## hexagonal Ti2NBr (P-6m2, hexagonal), biaxial ε_∥ = -2%, (0001) plane
GGA-PBEsol results
N(E) within ~0.2 eV of E_F: 0.551 states/eV per atom
Fermi-surface average of v_F: 2.976 10⁵ m/s
ΔE vs. the undeformed cell: 12.72 meV atom⁻¹
direction-averaged in-plane stress σ_ip (positive for tension): -8.027 GPa

## hexagonal MoRu (P-6m2, hexagonal), biaxial ε_∥ = -0.8%, (0001) plane
GGA-PBE results
N(E) within ~0.2 eV of E_F: 0.892 states/eV per atom
Fermi-surface average of v_F: 5.122 10⁵ m/s
direction-averaged in-plane stress σ_ip (positive for tension): -4.645 GPa

## B3 hafnium nitride
DFT-LDA results
N(E) within ~0.2 eV of E_F: 0.310 states/eV per atom
Fermi-surface average of v_F: 7.514 10⁵ m/s

## NiAs-type scandium monotelluride, initially NiAs-type
GGA-PBE results
N(E) within ~0.2 eV of E_F: 0.801 states/eV per atom
Fermi-surface average of v_F: 3.313 10⁵ m/s

## trigonal Co3PdMn2 (P3m1, trigonal)
RPBE results
N(E) within ~0.2 eV of E_F: 1.199 states/eV per atom
degree of spin polarisation around E_F: -35.64 %
highest spin moment of any atom: 1.794 μB

## monoclinic Fe2Co2Pd3Ni (P2/m, monoclinic)
GGA-PBEsol results
N(E) within ~0.2 eV of E_F: 0.916 states/eV per atom
degree of spin polarisation around E_F: -68.93 %
highest spin moment of any atom: 2.908 μB

## trigonal Ti2ZrC3 (P-3m1, trigonal)
GGA-PBE results
N(E) within ~0.2 eV of E_F: 0.153 states/eV per atom

## rhombohedral PbSi3C6 (R3m, rhombohedral)
r2SCAN meta-GGA results
N(E) within ~0.2 eV of E_F: 0.171 states/eV per atom

## tetragonal Zr4CSb4 (I4/mmm, tetragonal), with the lattice vectors of Zr4CAs4
GGA-PBEsol results
N(E) within ~0.2 eV of E_F: 0.745 states/eV per atom

## tetragonal WAl2 (I4/mmm, tetragonal)
r2SCAN meta-GGA results
N(E) within ~0.2 eV of E_F: 0.740 states/eV per atom
Fermi-surface average of v_F: 3.941 10⁵ m/s

## rhombohedral ScNbCo2Sn2 (R3m, rhombohedral)
DFT-LDA results
N(E) within ~0.2 eV of E_F: 1.145 states/eV per atom

## fcc titanium
WC+SOC results
N(E) within ~0.2 eV of E_F: 1.725 states/eV per atom
Fermi-surface average of v_F: 3.397 10⁵ m/s